DFT results

We ran r2SCAN+rVV10 on monoclinic C$_{4}$H$_{8}$Br$_{2}$CdN$_{8}$ (P2$_{1}$/c) and found that its K/μ is 2.26, its longitudinal wave speed c$_{L}$ is 3.48 km/s, its transverse speed of sound is 1.84 km/s, its average sound velocity is 2.05 km/s, its Debye temp. is 267 K and its minimum lattice thermal conductivity κ$_{min}$ is 0.76 W/m-K. We ran r²SCAN on tetragonal Ba3 Ge16 Rh4 (I4/mmm) (remark: metallic, and in good metals electrons carry most of the heat) and found that its K/μ is 3.43, its longitudinal wave speed c$_{L}$ is 4.16 km/s, its transverse speed of sound is 1.91 km/s, its average sound velocity is 2.15 km/s, its Debye temp. is 233 K and its minimum lattice thermal conductivity κ$_{min}$ is 0.59 W/m-K. We ran r²SCAN on orthorhombic B10 La2 Ni1 (Pbam) (remark: metallic, and in good metals electrons carry most of the heat) and found that its K/μ is 1.18, its longitudinal wave speed c$_{L}$ is 8.55 km/s, its transverse speed of sound is 5.40 km/s, its average sound velocity is 5.94 km/s, its Debye temp. is 810 K and its minimum lattice thermal conductivity κ$_{min}$ is 2.3 W/m-K. We ran r2SCAN+rVV10 on monoclinic C$_{7}$H$_{5}$CdN$_{3}$S$_{2}$ (P2$_{1}$/c) and found that its K/μ is 2.37, its longitudinal wave speed c$_{L}$ is 3.37 km/s, its transverse speed of sound is 1.75 km/s, its average sound velocity is 1.96 km/s, its Debye temp. is 248 K and its minimum lattice thermal conductivity κ$_{min}$ is 0.69 W/m-K. When hexagonal Ca3 In1 O1 (P6$_{3}$/mmc) is calculated with r²SCAN (remark: metallic, and in good metals electrons carry most of the heat), the K/μ is 2.04, the longitudinal wave speed c$_{L}$ is 4.54 km/s, the transverse speed of sound is 2.47 km/s, the average sound velocity is 2.76 km/s, the Debye temp. is 285 K and the minimum lattice thermal conductivity κ$_{min}$ is 0.64 W/m-K. When triclinic Au1 F2 O6 S2 (P$\bar{1}$) is calculated with r2SCAN+rVV10, the K/μ is 2.14, the longitudinal wave speed c$_{L}$ is 2.47 km/s, the transverse speed of sound is 1.32 km/s, the average sound velocity is 1.48 km/s, the Debye temp. is 182 K and the minimum lattice thermal conductivity κ$_{min}$ is 0.49 W/m-K. When hexagonal Ca2 Cu1 Mg2 P3 (P6$_{3}$/mmc) is calculated with r²SCAN, the K/μ is 1.37, the longitudinal wave speed c$_{L}$ is 6.74 km/s, the transverse speed of sound is 4.10 km/s, the average sound velocity is 4.53 km/s, the Debye temp. is 495 K and the minimum lattice thermal conductivity κ$_{min}$ is 1.1 W/m-K. We ran r²SCAN on orthorhombic Mg1 Ni5 P2 (Immm) (remark: metallic, and in good metals electrons carry most of the heat) and found that its K/μ is 2.40, its longitudinal wave speed c$_{L}$ is 6.27 km/s, its transverse speed of sound is 3.24 km/s, its average sound velocity is 3.63 km/s, its Debye temp. is 471 K and its minimum lattice thermal conductivity κ$_{min}$ is 1.3 W/m-K. When monoclinic Se4 Ti1 V1 (P2/m) is calculated with r2SCAN+rVV10 (remark: metallic, and in good metals electrons carry most of the heat), the K/μ is 1.61, the longitudinal wave speed c$_{L}$ is 3.59 km/s, the transverse speed of sound is 2.09 km/s, the average sound velocity is 2.32 km/s, the Debye temp. is 249 K and the minimum lattice thermal conductivity κ$_{min}$ is 0.56 W/m-K. When HfZrO4 (I41/a) is calculated with r²SCAN, the K/μ is 2.92, the longitudinal wave speed c$_{L}$ is 5.85 km/s, the transverse speed of sound is 2.84 km/s, the average sound velocity is 3.19 km/s, the Debye temp. is 425 K and the minimum lattice thermal conductivity κ$_{min}$ is 1.3 W/m-K. When BaRu2Ga3 (Cmcm) is calculated with r²SCAN (remark: metallic, and in good metals electrons carry most of the heat), the K/μ is 2.96, the longitudinal wave speed c$_{L}$ is 4.28 km/s, the transverse speed of sound is 2.06 km/s, the average sound velocity is 2.32 km/s, the Debye temp. is 256 K and the minimum lattice thermal conductivity κ$_{min}$ is 0.64 W/m-K. When C12H12AlCl2N (P21) is calculated with r2SCAN+rVV10, the K/μ is 2.29, the longitudinal wave speed c$_{L}$ is 3.47 km/s, the transverse speed of sound is 1.82 km/s, the average sound velocity is 2.03 km/s, the Debye temp. is 273 K and the minimum lattice thermal conductivity κ$_{min}$ is 0.80 W/m-K.